Computed values

According to PBE, the neutral O vacancy in tetragonal CuO (copper(II) oxide) [P4₂/mmc, tetragonal] (supercell of 32 atoms, under oxygen-rich conditions) has an energy of formation of 1.88 eV.

According to PBEsol, the neutral P vacancy (next to 1 Al, 2 Ga and 1 In) in monoclinic AlGaInP₃ [Cm, monoclinic] (+1.6% biaxial strain in the (100) plane of the ordered structure, 36-atom supercell, referenced to the pure elements) has an energy of formation of 3.23 eV.

At the MACE-MPA-0+D3(BJ) (machine-learned potential) level, a neutral N vacancy (site 4 of 4) in Si2GeN4 [P21/m] (28-atom cell, from the pure elements) shows an energy of formation of 4.89 eV.

According to SevenNet-0+D3(BJ) (machine-learned potential), the neutral Al vacancy (3-fold site) in rhombohedral Al₂NP [R3m, rhombohedral] (28-atom cell, μi = μi(pure element)) has an energy of formation of 3.19 eV.

At the PBEsol level, the neutral N vacancy (next to 3 In and 3 Sc) in trigonal GaInN₃Sc [P3m1, trigonal] (24-atom cell, μi = μi(pure element)) shows an energy of formation of 2.78 eV.

At the SevenNet-l3i5 (machine-learned potential) level, a neutral O vacancy (next to 1 Ga) in ZnTlGaO4 [R3m] (28-atom cell, from the pure elements) shows an energy of formation of 2.51 eV.

At the PBE level, a neutral Hf vacancy in C15 HfZn2 [Fd-3m] (24-atom cell, Hf-rich) shows an energy of formation of 1.49 eV.

According to PBE, the neutral O vacancy (site 2 of 3) in monoclinic O₅Pb₂Te [C2/c, monoclinic] (32-atom cell, μi = μi(pure element)) (remark: doubtful: it includes the strain energy of another functional's geometry) has an energy of formation of 1.58 eV.